DFT results

| compound | space group | case | method | remark | result |
|---|---|---|---|---|---|
| Pd hopping along the Rh/TiN coincidence interface (Rh(111) ∥ TiN(111), Ti-terminated) | - | surface cell ratio 16:13, misorientation 13.9°, ε1 = -0.4% and ε2 = -0.4% in TiN | PBEsol | the same calculation in r2SCAN missed its lab check; an idealized interface; metastable, as the host can rebuild around the defect | segregation energy from its most stable site in bulk Rh (negative if bound) -0.19 eV |
| bixbyite In2O3 | - | silicon-magnesium pair (SiIn–MgIn), lowest-energy structure taken separately for each charge | DD-r²SCAN | not checked against measurements | relaxation volume (charge 0) -11.8 Å³; slope of the formation energy with tensile biaxial strain in the (001) plane (charge 0, minimum over orientations) 64 meV/%; slope of the formation energy with tensile biaxial strain in the (001) plane (charge 0, maximum over orientations) 186 meV/%; slope of the formation energy with tensile strain under uniaxial stress along [110] (charge 0, minimum over orientations) -7 meV/%; slope of the formation energy with tensile strain under uniaxial stress along [110] (charge 0, maximum over orientations) 69 meV/% |
| (0001) face of AlN with three quarters of its outermost aluminum atoms bound to OH and the remainder to H2O | - | Cl atom (bonded to Si; accepting 2 H bonds from O; one of 2 alike) of intact adsorbed SiH2Cl2, surface coverage 1.00 nm⁻² | PBEsol ΔSCF on r²SCAN+rVV10 geometries | not checked against measurements; the slab has an unscreened polarization field; the surface is metastable, as it has a lower form; at best metastable, as a reacted form is lower; a bond of the surface opens | core-level Cl 2p3/2 binding-energy shift (relative to Cl bonded to Si in gaseous SiH2Cl2) -3.21 eV |
| normal As-As bond close to the interface between Al2O3 and the As-terminated In0.5Ga0.5As(001) surface | - | 1.2 Å into the In0.5Ga0.5As from interface 1, the upper As-terminated (001) face of In0.5Ga0.5As against Al2O3, total charge 0, reaction: among the atoms of As-As + NH3, a step that breaks As-Al, O-Al and N-H and forms As-H | r²SCAN + harmonic transition-state theory | one path at one site in one model; a more direct path may be much lower; the products have a lower arrangement; only H's modes are counted; no tunnelling; not checked against measurements | kinetic isotope effect on the reverse rate, hydrogen over deuterium (at 125 °C) 2.2; kinetic isotope effect on the reverse rate, hydrogen over deuterium (at 400 °C) 1.8 |
| wurtzite InN | P63mc | Ti on In's site, charge +1, no free-carrier scattering, 1e20 defects/cm³, 300 K, relaxation-time approximation | r²SCAN + T-matrix and Boltzmann transport | this method missed its lab check on dopants that give free carriers; the defect's scattering is probably a little low | phonon frequency (below which 50% of the heat is carried) 1.7 THz; phonon mean free path (below which 50% of the heat is carried) 410 nm |
| amorphous In-Zn oxide (In:Zn = 5:1) | - | O atom (neighbours In at 2.08 Å (which has 5 O), In at 2.09 Å (5 O), Zn at 2.18 Å (5 O), In at 2.38 Å (5 O); 1.88 Å from the defect) at an O vacancy (charge +2; the missing O was bonded to 2 In and 1 Zn; nearest metals Zn at 2.3 Å, In at 2.3 Å, In at 2.5 Å, Zn at 3.0 Å and Zn at 3.1 Å), 1 eV broadening, energy scale calibrated to ZnO's measured peak | r²SCAN with half a core hole | such values missed their lab check; a learned potential made the glass | onset of the O K-edge absorption (where the cross-section reaches 0.25 Mb) 531.33 eV; centroid of the O K-edge absorption (over 528 to 548 eV) 538.41 eV; peak energy of the O K-edge absorption (1st of 3 peaks) 534.0 eV; peak energy of the O K-edge absorption (2nd of 3 peaks) 538.1 eV; peak energy of the O K-edge absorption (3rd of 3 peaks) 543.4 eV |
| gas-phase ligand exchange AlF3 + Si(CH3)3(N(CH3)2) → Al(N(CH3)2)F2 + SiF(CH3)3 | - | - | ωB97M-V//ωB97X-D3(BJ) | not checked against measurements; the saddle lies below the separated products | activation enthalpy at 298 K (from separated reactants, singlet path) -57.5 kJ/mol |
| zinc-blende AlP | F-43m | Cr on Al's site, charge +1, 2 unpaired electrons, no free-carrier scattering, 1e20 defects/cm³ | r²SCAN + T-matrix and Boltzmann transport | this method missed its lab check on dopants that give free carriers; the defect's scattering is probably a little low; leaves out scattering by the defect's spin or reorientation | lattice thermal conductivity at 300 K (with only the defect's force-constant change) 81.1 W/(m K) |